transition-state theory on HSE06-D3(BJ)//r2SCAN+rVV10 run on amorphous SiO2 with 4.1 OH per nm², reaction O-H* + Ru(tmm)(CO)3 → O-Ru(CO)3(tmm·H)* (Ru(tmm)(CO)3 = tricarbonyl(trimethylenemethane)ruthenium) at a full inhibitor layer of tris(dimethylamino)(methyl)silane (bound by SiMe(NMe2)3 + H* → SiC5H15N2* + C2H7N; 1.4 per nm²), 1.45 nm² cell, gas at 10 Pa (remark: not checked against measurements; from a constrained structure, not a true saddle; one patch of a glass that a learned potential made; the product can fall back, so it assumes a further step that takes 1 s; the slab has a lower form; with estimated vibrations) finished: log10(r_net / s⁻¹) per site at 150 °C, competing reactions neglected = -14.2, log10(r_net / s⁻¹) per site at 250 °C, competing reactions neglected = -14.2, log10(r_net / s⁻¹) per site at 350 °C, competing reactions neglected = -14.2
transition-state theory on rev-vdW-DF2//r2SCAN+rVV10 run on clean (0001) surface of ruthenium, reaction [C2H3O2]* + RuCp2 → C5H5* + [C2H3O2]Ru(C5H5)* (RuCp2 = bis(cyclopentadienyl)ruthenium) at a full inhibitor layer of acetic acid (bound by AcOH → C2H3O2* + ½ H2; 7.6 per nm²), 1.57 nm² cell, gas at 10 Pa (remark: not checked against measurements; from a constrained structure, not a true saddle; the final products' energy is unknown; with estimated vibrations) finished: log10(r_net / s⁻¹) per site at 150 °C, competing reactions neglected = -70.8, log10(r_net / s⁻¹) per site at 250 °C, competing reactions neglected = -57.4, log10(r_net / s⁻¹) per site at 350 °C, competing reactions neglected = -48.2
transition-state theory on rev-vdW-DF2//r2SCAN+rVV10 run on amorphous Si3N4 with 4.3 NH2 and 4.3 NH per nm², reaction N-H* + MoCl5 → N-MoCl4* + HCl at a full inhibitor layer of methanesulfonic acid (bound by MeSO3H + NH2* → CH3SO3* + NH3; 3.4 per nm²), 1.16 nm² cell, gas at 10 Pa (remark: not checked against measurements; an unconfirmed saddle; its edge-sharing tetrahedra may be unusually reactive; one patch of a glass that a learned potential made; the slab has a lower form; with estimated vibrations) finished: log10(r_net / s⁻¹) per site at 250 °C, competing reactions neglected = -16.9, log10(r_net / s⁻¹) per site at 400 °C, competing reactions neglected = -13.6, log10(r_net / s⁻¹) per site at 550 °C, competing reactions neglected = -11.5
transition-state theory on optB88-vdW//r2SCAN+rVV10 run on clean (110) surface of tungsten, reaction Ru(EtCp)2 → C14H17Ru* + H* (by C-H scission; Ru(EtCp)2 = bis(ethylcyclopentadienyl)ruthenium) at a full inhibitor layer of 3-hexyne (bound by hexyne → C6H9* + ½ H2; 3.4 per nm²), less one molecule per cell,, 1.48 nm² cell, gas at 10 Pa (remark: not checked against measurements; assumes that the H is carried off; with estimated vibrations) finished: log10(r_net / s⁻¹) per site at 150 °C, competing reactions neglected = 0.1, log10(r_net / s⁻¹) per site at 250 °C, competing reactions neglected = -0.3, log10(r_net / s⁻¹) per site at 350 °C, competing reactions neglected = -0.5
transition-state theory on HSE06-D3(BJ)//r2SCAN+rVV10 run on clean, unfunctionalized surface of amorphous Al2O3, reaction O-[C4H12NSi]* + MoO2Cl2 → O-MoOCl2(O[C4H12NSi])* at a full inhibitor layer of (dimethylamino)trimethylsilane (bound by SiMe3(NMe2) → SiC4H12N* + CH3*; 0.9 per nm²), 1.11 nm² cell, gas at 10 Pa (remark: not checked against measurements; an unconfirmed saddle; one patch of a glass that a learned potential made; the product can fall back, so it assumes a further step that takes 1 s; with estimated vibrations) finished: log10(r_net / s⁻¹) per site at 250 °C, competing reactions neglected = -13.3, log10(r_net / s⁻¹) per site at 400 °C, competing reactions neglected = -10.4, log10(r_net / s⁻¹) per site at 550 °C, competing reactions neglected = -9.7